First-principles data

At the TPSS level, rock-salt VN [Fm-3m] shows an average DOS within approximately ±0.2 eV of the Fermi level of 0.808 states/eV per atom and an average v_F of 4.377 10⁵ m/s.
According to PBE, As1 Ga3 N1 P1 [P3m1] has an average DOS within approximately ±0.2 eV of the Fermi level of 0.084 states/eV per atom.